Computed values

Sc5Pd4Si6 in Immm, #71 / r2SCAN / formation enthalpy -0.99 eV/atom
C12H10Br2N2Zn in P-1 / r2SCAN+rVV10 / elastic modulus c44 4.2 GPa / elastic modulus c55 7.7 GPa / elastic modulus c66 7.8 GPa / elastic modulus c14 -0.9 GPa / elastic modulus c15 -2.0 GPa / elastic modulus c16 -0.9 GPa